Calculated properties

2H-WSSe (No. 186) / r2SCAN+rVV10 / formation energy from the elements: -0.50 eV per atom
trigonal CuNi2Co7 (No. 156), at p = 4 GPa / PBEsol / relative volume change: -1.669 %
monoclinic HgCd2BeMg2Se6 (No. 6) / SCAN / reciprocal of the direction-averaged inverse hole effective mass: 0.356 m_0
tetragonal Li4Rb3KTe4 (No. 107), (001)-plane biaxial strain: -0.5% / HISS / calculated band gap Eg: 3.44 eV
tetragonal Pt2Ti5Ta (No. 115) / PBEsol / average DOS within approximately ±0.2 eV of the Fermi level: 0.972 states/eV per atom / Voigt–Reuss–Hill shear modulus: 81.99 GPa / VRH Young's modulus: 214.3 GPa / c11: 324.2 GPa / c12: 113.4 GPa / c13: 113.8 GPa
YTeCl, sheet / PBEsol (remark: doubtful) / conduction band minimum below the vacuum level: 4.37 eV
cubic RhAgCs2F6 (No. 225) / LAK / atomic volume: 17.6 Å³/atom
orthorhombic Ir3MnNb2 (No. 65), spin spiral, turn angle 120° / LDA / net magnetic moment μ: 0.00 μB/atom